Calculated properties

compound & space group & case & method & remark & principal ¹⁷⁷Hf hyperfine value (smallest in size) [MHz] & principal ¹⁷⁷Hf hyperfine value (middle in size) [MHz] & principal ¹⁷⁷Hf hyperfine value (largest in size) [MHz] \\
\hline
HfO2 & Pca21 & C on O's site next to Si on Hf's site, charge +1, spin 1/2, on the O site with 4 Hf at a mean 2.18 Å, about C1 symmetry, nucleus: Hf with 7 O at 2.03 to 2.27 Å, 3.47 Å from the atom with the most spin & HSE & the electron may be partly the host's own; the isotropic part lacks core polarization & 13.4 & 13.7 & 17.0 \\